First-principles data

CaNi2Cu2Al [Cmmm] was studied in phonons alone in r2SCAN, at 300 K, where its mean free path of electrons at 300 K in r2SCAN equals 12.2 nm.

Within phonons alone in r2SCAN, at 300 K, MgZr3N4 [Pm-3m] is found to have a mean free path of electrons at 300 K in r2SCAN of 8.1 nm.

LiPd2Ga [P4/mmm] was studied in phonons alone in r2SCAN, at 300 K, where its mean free path of electrons at 300 K in r2SCAN equals 23.8 nm.

Within phonons alone in r2SCAN, at 300 K, CaNi2As2 [I4/mmm] is found to have a mean free path of electrons at 300 K in r2SCAN of 5.3 nm.

Within phonons alone in r2SCAN, at 300 K, fluorite-type PtSn2 [Fm-3m] is found to have a mean free path of electrons at 300 K in r2SCAN of 14.0 nm.

MAX-phase Zr2InN was studied in phonons alone in r2SCAN, at 300 K, where its mean free path of electrons at 300 K in r2SCAN equals 6.6 nm.

Within phonons alone in r2SCAN, at 300 K, CoNiBe3 [I4mm] is found to have a mean free path of electrons at 300 K in r2SCAN of 19.7 nm.

LuSc2N2 [P-3m1] was studied in phonons alone in r2SCAN, at 300 K, where its mean free path of electrons at 300 K in r2SCAN equals 10.5 nm.

Within phonons alone in r2SCAN, at 300 K, Li2Pt2As [C2/c] is found to have a mean free path of electrons at 300 K in r2SCAN of 18.6 nm.

MgTi4GeN4 [P63/mmc] was studied in phonons alone in r2SCAN, at 300 K, where its mean free path of electrons at 300 K in r2SCAN equals 2.2 nm.

Within phonons alone in r2SCAN, at 300 K, ScTiNbB6 [P6mm] is found to have a mean free path of electrons at 300 K in r2SCAN of 26.8 nm.

Zr2NbBeB5 [P3m1] was studied in phonons alone in r2SCAN, at 300 K, where its mean free path of electrons at 300 K in r2SCAN equals 38.6 nm.